Q: What does r2SCAN give for Al1 Ce1 Cu4 (space group No. 65)?
A: The magnetization M is 0.00 μB/atom.

Q: What does r2SCAN+rVV10 give for As1 Co1 Li1 (space group No. 129)?
A: The elongation of the crystal's equilibrium form is 1, the particle flatness (Wulff model) is 2.12, the surface area fraction of the dominant form on the equilibrium crystal shape is 42 %, the weighted surface energy of the Wulff shape is 0.988 J/m², the formation energy of a 5 nm nanoparticle is -0.336 eV atom⁻¹ and the degree of sphericity of the equilibrium crystal habit is 0.86.

Q: What does r2SCAN give for a (331) slab of Ca1 Rh2 Sn1 (space group No. 225)?
A: The surface energy is 1.15 J/m².

Task: estimate the HSE06 result for a neutral O vacancy in Ti2Si2O7 (space group C2/m) (O-rich).
Answer: formation energy E_f 5.19 eV